Computed values

formula & case & method & remark & result \\
\hline
N on Si's site with added H near the interface of Si4O5N2 on Si(001) & 7.3 Å into the Si from interface 1 & TASK & one site in one model; shallow levels aren't counted; the passivant doesn't stay bonded at the defect & Fermi-level-independent charge state within the band gap of Si 0.00 e \\
amorphous In-Ga-Zn oxide (In:Ga:Zn = 5:1:6) & O atom (bonded to 2 In, 1 Ga and 1 Zn; 3.04 Å from the defect) at interstitial H (charge -1; as H on metal; nearest metals In at 1.9 Å, In at 2.1 Å, Zn at 2.7 Å, Zn at 2.9 Å and In at 3.1 Å) & r2SCAN meta-GGA & such values missed their lab check; a learned potential made the glass; usually not the lowest form at this charge & ¹⁷O C_Q -2.21 MHz; EFG tensor asymmetry 0.60 \\